Crystal & Space group & Case & Theory & Remark & Result \\
\hline
Ba$_{3}$SnTi$_{2}$O$_{9}$ & P4/mmm & under 8 GPa pressure & PBE & - & calculated minimum direct band gap 2.046 eV \\
AuScO$_{2}$ & R$\bar{3}$m & - & r2SCAN & doubtful: it includes the strain energy of another functional's geometry & ΔE$_{f}$ -2.4 eV/atom \\
MnFeCo$_{3}$Pt$_{3}$ & P4mm & fixed MnFeCo$_{3}$Ni$_{3}$ cell & WC & - & density of states within about 0.2 eV of the Fermi energy 1.112 states/eV per atom; near-E$_{F}$ spin polarization 28.95 %; largest local magnetic moment (spin contribution) 2.748 Bohr magnetons \\
AgRu$_{3}$Si$_{2}$ & P6/mmm & - & vdW-DF-cx & doubtful & density of states within about 0.2 eV of the Fermi energy 1.208 states/eV per atom \\